## rutile GeO2, osmium-on-germanium substitution (Os_Ge), charge 0, spin 1, about D2h symmetry, nucleus: Ge with 6 O at 1.86 to 1.93 Å, 2.93 Å from the atom with the most spin, mean of 2 alike
HSE06 results
remark: the isotropic part lacks core polarization
⁷³Ge principal hyperfine coupling constant of smallest magnitude: 4.09 MHz
⁷³Ge principal hyperfine coupling constant of intermediate magnitude: 4.18 MHz
largest-magnitude principal value of the ⁷³Ge hyperfine tensor: 4.38 MHz

## Ge, vacancy-phosphorus pair (v_Ge–P_Ge), at the measured lattice, charge 0, spin 1/2, about Cs symmetry, nucleus: Ge with 4 Ge at 2.45 to 2.46 Å, 4.16 Å from the atom with the most spin
HSE06 results
remark: probably depends on the cell's size; sensitive to the k-mesh; rough, as it's sensitive to the k-mesh; the isotropic part lacks core polarization
⁷³Ge principal hyperfine coupling constant of smallest magnitude: -4.49 MHz
⁷³Ge principal hyperfine coupling constant of intermediate magnitude: -4.63 MHz
largest-magnitude principal value of the ⁷³Ge hyperfine tensor: -11.1 MHz